Simulation summary

Q: What does r2SCAN give for CaMg14Bi in Amm2?
A: The volume is 24 Å³/atom.

Q: What does r2SCAN+U give for Ca2NpVO6 in P21/c?
A: The field gradient Vzz (Ca) is -2.56 ×10²¹ V/m², the field gradient's asymmetry (Ca) is 0.36, the quadrupole coupling size (Ca) is 2.52 MHz, the highest NQR line (Ca) is 0.534 MHz, the field gradient Vzz (V) is -6.74 ×10²¹ V/m² and the field gradient's asymmetry (V) is 0.26.

Q: What does r2SCAN+rVV10 give for Sr6SbP2Cl3 in C2/m?
A: The electrons per atom (filled shells, Cl 3p) is 5.8 and the band centre from the valence band top (filled shells, Cl 3p) is -5.52 eV.

Q: What does r2SCAN give for MgPt5Ag2 in I4/mmm?
A: The states at Fermi level with spin-orbit coupling is 0.81 per eV per atom.

Task: estimate the r2SCAN result for Hf2ZrTaCo8 in R3m.
Answer: electrons per atom (filled shells, Hf 5d) 3.2, band centre from the Fermi level (filled shells, Hf 5d) -2.83 eV, electrons per atom (filled shells, Zr 4d) 3.2, band centre from the Fermi level (filled shells, Zr 4d) -2.76 eV, electrons per atom (filled shells, Ta 5d) 4.1 and band centre from the Fermi level (filled shells, Ta 5d) -2.63 eV

Q: What does r2SCAN give for Ba3MgRuIrO9 in P-3m1?
A: The shear modulus is 58.7 GPa, the Young's modulus is 151 GPa, the Poisson ratio is 0.28, the density is 7.07 g/cm³, the hydrostatic bulk modulus is 116 GPa and the universal anisotropy index is 0.22.

Task: estimate the r2SCAN result for Ca4YbO(BO3)3 in Cm.
Answer: mean Bader charge (Ca) 1.61 e, mean Bader charge (Yb) 2.19 e, mean Bader charge (B) 2.40 e and mean Bader charge (O) -1.58 e

Task: estimate the r2SCAN+rVV10 result for Nb3SiTe6 in Pnma.
Answer: electrons per atom (filled shells, Nb 4d) 4.4, band centre from the Fermi level (filled shells, Nb 4d) -2.22 eV, electrons per atom (filled shells, Si 3p) 2.7, electrons per atom (filled shells, Te 5s) 1.8, band centre from the Fermi level (filled shells, Te 5s) -11.14 eV and electrons per atom (filled shells, Te 5p) 4.1

Q: What does r2SCAN give for Tl2HgNp3O12 in C2/m?
A: The calculated band gap is 0.8 eV.

Task: estimate the r2SCAN+U shifted to the HSE06 gap result for MgFeRhO4 in P4122.
Answer: refractive index at long wavelengths 2.22, electronic permittivity 4.93, refractive index at 589 nm 2.34, birefringence at long wavelengths 0.008, birefringence at 589 nm 0.013 and Abbe number 10

Q: What does r2SCAN+rVV10 give for Ag3PaCl8 in C222?
A: The nearest neighbours (Ag–Cl) is 2.44 Å and the nearest neighbours (Pa–Cl) is 2.49 Å.

Task: estimate the r2SCAN result for SrAu6Al3 in P1.
Answer: interband ε2 (0.5 eV) 124, interband ε2 (0.75 eV) 72, interband ε2 (1 eV) 54, interband ε2 (1.25 eV) 37, interband ε2 (1.5 eV) 27 and interband ε2 (2 eV) 18

Q: What does r2SCAN+rVV10 give for C22H24N6O12Zn2 in P-1?
A: The electron mass (at 18° from the normal to the bc plane) is 7.6 m_e, the electron mass (at 20° from [011]) is 18 m_e and the electron mass (at 13° from [11−1]) is 29 m_e.

Task: estimate the r2SCAN result for Sr3MgPt3 in Cmcm.
Answer: mean Bader charge (Sr) 1.31 e, mean Bader charge (Mg) 1.35 e and mean Bader charge (Pt) -1.76 e

Task: estimate the r2SCAN+U result for K2Fe(TeO4)2·2H2O in P-1.
Answer: field gradient Vzz (Te) -5.10 ×10²¹ V/m² and field gradient's asymmetry (Te) 0.87

Q: What does r2SCAN give for CoNiCuGe in F-43m?
A: The electrons per atom (filled shells, Ge 4s) is 1.5, the band centre from the Fermi level (filled shells, Ge 4s) is -10.10 eV, the electrons per atom (filled shells, Ge 4p) is 3.3 and the band centre from the Fermi level (filled shells, Ge 4p) is -4.79 eV.

Task: estimate the r2SCAN+rVV10 result for Ga3Te3I in Pnma.
Answer: distance to the next valence band 0.00 eV

Q: What does r2SCAN give for RhIr6Pt in P4/mmm?
A: The interband ε2 (3 eV) is 16 and the interband ε2 (5 eV) is 5.2.

Task: estimate the r2SCAN+rVV10 result for C20H18N4O15P2V4 in P-1.
Answer: electrons per atom (filled shells, C 2p) 2.6, band centre from the valence band top (filled shells, C 2p) -5.66 eV, electrons per atom (filled shells, P 3p) 1.1, band centre from the valence band top (filled shells, P 3p) -7.29 eV, electrons per atom (filled shells, O 2p) 4.9 and band centre from the valence band top (filled shells, O 2p) -4.55 eV

Q: What does r2SCAN give for Pr5Ir4Sn10 in P4/mbm?
A: The states at the Fermi level is 0.42 per eV per atom.

Q: What does r2SCAN+rVV10 give for ordered Rb1.5K0.5Te in P-4m2?
A: The mean electron mass is 0.32 m_e.

Task: estimate the r2SCAN result for Hf3Ni4Ge4 in Immm.
Answer: absorption of a small sphere in water (400 to 700 nm) 12 μm²/μm³ and absorption of a small sphere in water (700 to 1350 nm) 4.5 μm²/μm³

Task: estimate the r2SCAN result for Zr4AuGa3 in Pmm2.
Answer: interband ε2 (0.5 eV) 57, interband ε2 (0.75 eV) 43, interband ε2 (1 eV) 32, interband ε2 (1.25 eV) 20, interband ε2 (1.5 eV) 18 and interband ε2 (2 eV) 13

Q: What does r2SCAN give for La2PdAgAs2O2 in P-4m2?
A: The unscreened plasma energy of free electrons is 3.22 eV, the least unscreened plasma energy over polarisations is 0.85 eV, the lowest plasmon is 1.61 eV, the width of clear window above plasmon is 0.47 eV, the sunlight absorbed by an opaque piece is 60 % and the daylight through a 10 nm film is 56 %.